DFT results

Within PBE, MgCd2PAs [P3m1] (+2.4% uniaxial strain along [11-20]) is found to have a computed band gap of 0.00 eV.
Within GFN1-xTB (tight binding), HfTi3O8 [C222] is found to have a volume of 10.7 Å³ per atom.
LiHgPO4 [Pnma] was studied in r2SCAN, where its me* equals 0.43 m_0.
ZrTa6C7 [R-3m] was studied in PET-OMat-S (machine-learned potential), where its lowest optical-branch frequency at the BZ center (negative for an imaginary mode) equals 64.23 cm^-1.